ZB InP, In-on-P antisite (InP), charge +3, spin 1/2, about Cs symmetry, nucleus: P with 4 In at 2.56 to 2.60 Å, 3.31 Å from the atom with the most spin, mean of 2 alike
functional: r²SCAN on HSE06 geometries
remark: this charge is never the stable one
site spin magnetisation (Voronoi-cell integration): 0.078 electrons

otherwise H-covered diamond(110), reaction CH3* + H* → CH4(g) (recombinative desorption) at two bonded surface atoms (C-CH3 and C-H), 1.07 nm² cell
functional: r²SCAN+rVV10
zero-point correction to ΔE_rxn, to the separated products: -0.24 eV

formation of SiH2(GeH3)(ONH2) and H2 from NH2OH and SiH3(GeH3) in aqueous solution, in pure water, 1 M undissociated molecules, continuum solvation only
functional: PBE0-D3(BJ)/SMD//B3LYP-D4
remark: checked against only a few measurements
ΔG_rxn at 25 °C: -32.2 kJ mol⁻¹

RuO2 (space group #136), C trapped at a vacancy of O, relative to the defect-free crystal, C adjacent to 3 Ru, CH4 as C source and H2 as by-product, pure O as reservoir for the removed O
functional: RPBE on rescaled r²SCAN geometries
remark: not checked against measurements; run without spin, though r2SCAN would give the crystal moments
E_sol (no ZPE): 4.62 eV
energy of dissolution (r2SCAN ZPVE included): 4.07 eV